{"formula": "Al on Ga's site near the interface of amorphous Al2O3 on amorphous InGaZnO4", "case": "0.3 Å into the amorphous InGaZnO4 from interface 2, at a site bonded to 5 O", "xc": "HISS", "remark": "one site in one model; involves a charge at which the stack's own anions bond to each other; not converged with the cell's size; the same calculation in HSE06 missed its lab check", "defect level (+2/0) above EV of a-InGaZnO4 [eV]": 2.08}
{"formula": "complex of a Ga vacancy and added H near the a-HfO2/a-InGaZnO4 heterointerface", "case": "1.0 Å from interface 1 on the amorphous InGaZnO4 side", "xc": "TASK", "remark": "one site in one model; a metastable level in HSE06; the glass itself may hold the carrier; includes a wider rearrangement of the stack; an unsure charge correction; a broken-symmetry spin state; the same calculation in HSE06 missed its lab check", "defect level (+4/+3) above EV of a-InGaZnO4 [eV]": 0.22}
{"formula": "near-interfacial O_i defect in an a-SiO2/a-InGaZnO4 stack", "case": "5.1 Å into a-InGaZnO4 from interface 1, q = +2: 1 O neighbours, q = 0: 1 Ga + 1 In + 1 Zn neighbours", "xc": "r²SCAN", "remark": "one site in one model; a metastable level in HSE06; the glass itself may hold the carrier; includes a wider rearrangement of the stack; the defect moves or rebonds away from this site; its depth differs with its charge; the same calculation in HSE06 missed its lab check", "defect level (+1/0) above EV of a-InGaZnO4 [eV]": 0.46}